Calculated properties

D0a MoNi3, (001) surface plane, 13.2 Å film | r2SCAN | density of states within about 0.2 eV of the Fermi level: 0.751 states/eV per atom
orthorhombic Ru1 Ta1 in Cmmm, (110) surface plane, 9.0 Å film | HSEsol | density of states within about 0.2 eV of the Fermi level: 0.351 states/eV per atom
Sr3CaZn2 in P4mm | PBEsol | density of states within about 0.2 eV of the Fermi level: 0.819 states/eV per atom | shear modulus (Hill average): 14.71 GPa | Young's modulus (Hill average): 35.93 GPa | elastic constant C11: 44.96 GPa | elastic constant C12: 8.82 GPa | elastic constant C13: 13.56 GPa
LaCoBN in P4/nmm, (100) surface, 9.2 Å film | PBEsol | density of states within about 0.2 eV of the Fermi level: 0.356 states/eV per atom
rhombohedral P1 Pt6 Y2 in R-3m | r2SCAN | density of states within about 0.2 eV of the Fermi level: 0.315 states/eV per atom
monoclinic Ag1 Mo1 Zr6 in C2/m, (100) surface plane, 7.0 Å film | r2SCAN | density of states within about 0.2 eV of the Fermi level: 1.078 states/eV per atom
trigonal Au2 Ba1 Mg1 Zn2 in P-3m1, (10-10) surface plane, 11.7 Å film | r2SCAN (remark: doubtful) | density of states within about 0.2 eV of the Fermi level: 0.422 states/eV per atom
Mn4Al3 in I4/mmm | PBEsol | density of states within about 0.2 eV of the Fermi level: 0.732 states/eV per atom | shear modulus (Hill average): 120.4 GPa | Young's modulus (Hill average): 298.2 GPa | elastic constant C11: 311.3 GPa | elastic constant C12: 143.7 GPa | elastic constant C13: 146.6 GPa
tetragonal Ge1 La1 Ta1 in P4/nmm, (100) surface plane, 6.1 Å film | BEEF-vdW | density of states within about 0.2 eV of the Fermi level: 1.270 states/eV per atom
Ta5Mo4Co in P4/mmm, (110) surface, 9.0 Å film | HSE06 | density of states within about 0.2 eV of the Fermi level: 0.622 states/eV per atom
monoclinic C1 Cr2 Sc2 Si2 in C2/m | PBEsol | density of states within about 0.2 eV of the Fermi level: 0.382 states/eV per atom
IrCo in P-6m2, (11-20) surface, 6.6 Å film | r2SCAN+rVV10 | density of states within about 0.2 eV of the Fermi level: 0.895 states/eV per atom | spin polarisation near the Fermi level: -25.92 % | largest spin moment on one atom: 2.236 μB
orthorhombic Ga2 La1 Zn5 in Immm, (100) surface plane, 10.1 Å film | HSE06 (remark: doubtful) | density of states within about 0.2 eV of the Fermi level: 0.327 states/eV per atom
Sc4AgCu in P4/mmm, (110) surface, 6.9 Å film | PBEsol | density of states within about 0.2 eV of the Fermi level: 1.323 states/eV per atom | largest spin moment on one atom: 0.000 μB
cubic Cr1 Mn2 Ni1 in Fm-3m, (110) surface plane, 6.0 Å film | PBEsol (remark: doubtful) | density of states within about 0.2 eV of the Fermi level: 0.738 states/eV per atom | spin polarisation near the Fermi level: -12.45 % | largest spin moment on one atom: 3.126 μB
tetragonal Cu2 Sc2 Zn1 in P4/mbm, (100) surface plane, 10.5 Å film | r2SCAN | density of states within about 0.2 eV of the Fermi level: 0.767 states/eV per atom
tetragonal Ag1 Cd2 Ga1 O4 in I-42m | MS-B86bl | density of states within about 0.2 eV of the Fermi level: 0.240 states/eV per atom
hexagonal ordered MnCoSi0.5Ge0.5 in P-6m2, (11-20) surface plane, 7.9 Å film | r2SCAN | density of states within about 0.2 eV of the Fermi level: 0.632 states/eV per atom | spin polarisation near the Fermi level: -14.18 % | largest spin moment on one atom: 3.430 μB
SrLaIr2Ge4 in Amm2, (010) surface, 8.8 Å film | HSE06 | density of states within about 0.2 eV of the Fermi level: 0.451 states/eV per atom
Co1 Fe1 Ni1, (001) surface slab, about 11 Å thick (on the ordered crystal's own axes), with Al for the outermost Fe | HISS (remark: doubtful: the cells may be in different spin or electronic states, so their differences needn't come from the stated change) | density of states within about 0.2 eV of the Fermi level: 0.196 states/eV per atom | spin polarisation near the Fermi level: 37.94 %
tetragonal In1 P1 Sr1 in P4/nmm, (100) surface plane, 8.6 Å film | TM | density of states within about 0.2 eV of the Fermi level: 0.336 states/eV per atom
TiTa2W2Mo4 in C2/m, (001) surface, 13.4 Å film | r2SCAN | density of states within about 0.2 eV of the Fermi level: 0.641 states/eV per atom
Sc5GeS5 in C2/m, (100) surface, 11.0 Å film | v2-sregTM | density of states within about 0.2 eV of the Fermi level: 0.415 states/eV per atom
trigonal Bi2 Ni1 Pt1 in P-3m1 | HSE06 | density of states within about 0.2 eV of the Fermi level: 0.460 states/eV per atom | mean Fermi velocity: 8.892 10⁵ m/s
Au1 Hf2 Pt1, (001) surface slab, about 13 Å thick (on the ordered crystal's own axes), with Zr for the outermost Hf | r2SCAN | density of states within about 0.2 eV of the Fermi level: 0.586 states/eV per atom
orthorhombic In3 Ir1 in Pnma, (110) surface plane, 13.9 Å film | vdW-DF3-opt1 | density of states within about 0.2 eV of the Fermi level: 0.421 states/eV per atom
orthorhombic Ge1 Hf1 in Cmcm | PBEsol | density of states within about 0.2 eV of the Fermi level: 0.313 states/eV per atom | mean Fermi velocity: 4.681 10⁵ m/s
hexagonal ordered Ti2CGe0.5Sn0.5 in P-6m2 | TM | density of states within about 0.2 eV of the Fermi level: 0.415 states/eV per atom
cubic Al2 Hf6 N1 in Fm-3m | r2SCAN | density of states within about 0.2 eV of the Fermi level: 0.857 states/eV per atom
tetragonal Hf3 P1 in I-4, (110) surface plane, 15.0 Å film | r2SCAN | density of states within about 0.2 eV of the Fermi level: 0.704 states/eV per atom
tetragonal Al5 Ni2 Zr1 in I4/mmm, (100) surface plane, 10.0 Å film | r2SCAN+SOC | density of states within about 0.2 eV of the Fermi level: 0.408 states/eV per atom
orthorhombic Ge2 Ni2 Pd4 Si1 in Amm2, (010) surface plane, 16.3 Å film | N12 | density of states within about 0.2 eV of the Fermi level: 0.324 states/eV per atom